Calculated properties

B₂Ca₃GePd₉ (space group P3̄m1) by GGA-PBEsol => density of states within about 0.4 eV of the Fermi energy 0.335 states/eV per atom
Ga₂N₇Sc₅ (space group C2/m), neutral vacancy on the Ga sublattice (VGa), simulation box of 42 atoms by HSE => computed maximum gap around the Fermi energy 1.989 eV, computed E_gap (HOMO-LUMO) 0.000 eV
Co2Pt2NiAl, (010) film, about 7 Å thick (on the ordered crystal's own axes), with Ru for the outermost Al by HISS => magnetization M 1.13 μ_B/atom
Pt₄Si₄Zr₃ (space group Immm) by r²SCAN => bulk modulus B0 198 GPa
δ-O₃SiSr, substitutional H impurity at the O site (HO) (site 7 of 9), 1 out of 18 by DFT-LDA (remark: doubtful: it includes the strain energy of another functional's geometry) => energy of substitution 7.30 eV
BaTaNO2 (space group Imma) by MACE-MPA-0 (machine-learned potential) => bulk modulus B0 170 GPa
Ba₂BiLi₈Sb₃ (space group Pm) by HSE => computed energy band gap 0.94 eV
CuLaPdY (space group F4̄3m), substitutional Li impurity at the Cu site (LiCu), 1 out of 8 by GGA-PBEsol => energy of substitution 0.30 eV
AlTa₂ (space group I4₁/amd), neutral N interstitial (Nᵢ), supercell size: 24 atoms, chemical potential limit: Al-rich by r²SCAN => formation enthalpy -1.51 eV
Al₂InSb₃ (0 1 0) surface (space group Cc), t_film = 20.0 Å by r2SCAN+D3(BJ) => E_vac − E_VBM 4.94 eV
rutile MoO2 (space group P42/mnm), (110) surface, 9.8 Å film by HSE => magnetization M 0.67 μ_B/atom
Al₃Hf₂NiRh₂Ti (space group Amm2), neutral Al-on-Rh antisite (AlRh), pure-element reservoirs, 27-atom supercell by HSE (remark: doubtful: it includes the strain energy of another functional's geometry) => formation enthalpy 1.72 eV
HfSi₃Ta₄ (1 0 1) surface (space group I4/mcm), t_film = 9.0 Å by HISS => computed energy band gap 0.00 eV
Au₂Pd₂V (space group I4/mmm), neutral vacancy on the Pd sublattice (v(Pd)), simulation box of 25 atoms by GGA-PBEsol => density of states within about 0.4 eV of the Fermi energy 0.793 states/eV per atom
C₂MoSiTi₂ (space group P3m1), substitutional Ga impurity at the Si site (GaSi) (6-fold site), 1 out of 8 by mBEEF => density of states within about 0.4 eV of the Fermi energy 0.382 states/eV per atom
Ga₈S₃SeTe₄ (space group Pm), neutral Ga self-interstitial (Gaᵢ), simulation box of 32 atoms by r2SCAN+D3(BJ) => maximum change in position of a host atom 0.270 angstrom